{"formula": "SnBaF4", "sg": "P4/nmm", "case": "(001) face", "xc": "r2SCAN+rVV10", "CBM depth below vacuum (semi-local functional) [eV]": 2.24, "ionisation potential from a semi-local functional [eV]": 6.15}
{"formula": "RhMg2Ce", "sg": "Cmcm", "case": "NM calculation", "xc": "r2SCAN", "formation energy from the elements [eV per atom]": -0.4}
{"formula": "Nb4Ti3Ba8O24", "sg": "P-3m1", "xc": "a search for surface states (r2SCAN)", "remark": "the crystal distorts in a learned potential", "computed total in-gap energy width of surface states [eV]": 0.02, "computed in-gap extent of occupied surface states above the bulk VBM [eV]": 0.02, "computed extension of empty surface states into the gap from the conduction band edge [eV]": 0.00}
{"formula": "BaCrO4", "sg": "Pnma", "xc": "r2SCAN", "density ρ [g/cm^3]": 4.55, "formation energy with respect to competing phases [meV atom⁻¹]": -177, "atomization energy per atom [eV per atom]": 5.40, "observed": "density = 4.5 g/cm³ (hashemite)"}
{"formula": "Pt3Co", "sg": "Pm-3m", "xc": "r2SCAN+rVV10", "maximum magnetic moment on an individual atom [μ_B]": 2.28, "saturation magnetic polarisation Js [T]": 0.62, "spin polarization ratio at the Fermi energy (absolute value) [%]": 9, "energy gain of the FM state over the most stable alternative spin configuration [meV per magnetic atom]": 45, "observed": "ordered moment = 1.64 μB (Cu3Au type, for Co, atomically ordered), saturation magnetisation = 0.377 T"}
{"formula": "CsCl-type OsTi", "xc": "r2SCAN", "B0 [GPa]": 264}
{"formula": "HfRu2Si", "sg": "Fm-3m", "xc": "r2SCAN", "total magnetic moment per atom [μ_B/atom]": 0.0}
{"formula": "Sn8Cd3Be4MoP16", "sg": "I-4", "xc": "r2SCAN", "V/N [Å³/atom]": 22}
{"formula": "PdTe", "sg": "P4_2/m", "case": "(100) face", "xc": "r2SCAN", "remark": "perhaps lowered by a distortion", "surface energy σ [J m⁻²]": 0.7}
{"formula": "Sn3CoMn2", "sg": "Cmmm", "xc": "r2SCAN", "maximum magnetic moment on an individual atom [μ_B]": 3.51, "saturation magnetic polarisation Js [T]": 0.82, "spin polarization ratio at the Fermi energy (absolute value) [%]": 12, "energy gain of the FM state over the most stable alternative spin configuration [meV per magnetic atom]": 15}
{"formula": "NbTl3Se4", "sg": "I-43m", "xc": "r2SCAN", "interband spacing to the next-higher band at the electron band edge [eV]": 0.12, "minimum VB1–VB2 splitting over states near the VBM [eV]": 0.20, "minimum eigenvalue of the hole effective-mass tensor [mₑ]": 0.78, "highest hole effective mass in any crystal direction [mₑ]": 0.78, "absolute VBM offset between spin channels [eV]": 0.00, "splitting between the top two valence bands at the VBM [eV]": 0.38}
{"formula": "SnScO", "sg": "P4/nmm", "case": "(001) face", "xc": "r2SCAN", "remark": "on the Sc side of (001), with the saddle 0.42 eV below the gas", "dissociative adsorption barrier of gas-phase NH3 (r2SCAN) [eV]": 0.00}
{"formula": "AlBa2Si", "sg": "Amm2", "case": "(001) face", "xc": "r2SCAN", "remark": "on the second side of (001), N next to Ba, H to Ba and Si", "NH3 dissociation barrier relative to the adsorbed molecule at the r2SCAN level [eV]": 0.69, "dissociative adsorption barrier of gas-phase NH3 (r2SCAN) [eV]": 0.15, "NH3 dissociation TS energy (r2SCAN) [eV]": 0.146}
{"formula": "Al2InPd5", "sg": "Cmmm", "case": "(110) face", "xc": "r2SCAN", "surface energy σ [J m⁻²]": 1.4}
{"formula": "Cr3Ni12Zn", "sg": "P4/mmm", "case": "(001) surface", "xc": "r2SCAN", "surface energy σ [J m⁻²]": 2.3}
{"formula": "Bi2CoTm6", "sg": "P-62m", "xc": "r2SCAN", "V/N [Å³/atom]": 26}